DFT results

At the DD-PBE0 on HSE06 geometries level, a missing P atom (VP) in gallium phosphide (spin-1/2 center with charge 0, near-Cs symmetry) (remark: this charge is never the stable one) shows a total spin population on the Ga atoms of 0.63 electrons and a total spin population on the P atoms of 0.37 electrons.
At the DFT (r2SCAN) level, a Hg dopant on a Hf site (HgHf) in baddeleyite-type hafnium oxide (spin magnetic moments of 0 and 1 μB in charge states +2 and +1, respectively) (remark: such energies were too low in their lab check) shows a vertical photoluminescence energy for electron capture at charge +2 of 3.22 eV.
At the harmonic transition-state theory on RPBE//rev-vdW-DF2 level, the reaction SiBr4* → SiBr3* + Br* on Si-terminated HfSi(210) (axes b < c < a) (remark: the reactant is unbound in this method, so this means little) shows a log10(k<sub>f</sub>/s⁻¹) at 200 °C of 10.4, a log10(k<sub>f</sub>/s⁻¹) at 300 °C of 10.8 and a log10(k<sub>f</sub>/s⁻¹) at 400 °C of 11.1.
According to rev-vdW-DF2, the reaction SiFCH3* → CH3* + SiF* on Si-terminated IrSi(011) (axes b < a < c) has a transition-state C–Si bond length for the bond being broken of 2.19 angstrom, an imaginary frequency of the transition state (magnitude, rigid slab) of 212 cm^-1, a q<sub>Bader</sub>(ads) at the TS of 0.47 e and a ZPE correction to E<sub>a</sub>,fwd of -0.05 eV.